Computed values

Ba$_{4}$GeBr$_{4}$ [C2/m] | PET-MAD-S 1.6 (machine-learned potential) | volume per atom 44.1 A^3/atom
V4MnAl [P4/mmm], (110) surface, 8.4 Å film | r2SCAN meta-GGA | vacuum work function 4.75 eV
AmP [Fm-3m], (110) surface, 8.0 Å film | DFT (PBEsol) | E$_{surf}$ 1.41 J/m2
Zr2TiMoC4 [P-1], Si substituting for C (next to 2 Mo, 1 Ti and 3 Zr), 1 in 16 | HISS | electronic density of states near the Fermi level (within about 0.4 eV) 0.191 states/eV per atom
WMo2ReSe8 [Pm] | rVV10 | K$_{0}$ 41 GPa
MoMn2B4 [Immm] | DFT (PBEsol) | ΔE$_{f}$ -0.53 eV atom⁻¹
Ge$_{2}$STe [Pmc2$_{1}$], two-dimensional crystal, 1 ML | SG4 | ionization potential 4.37 eV
Mo2CoNiSi2 [R3m], Sb substituting for Si (4-fold site), 1 in 8 | PET-OMat-S (machine-learned potential) | substitutional energy 1.26 eV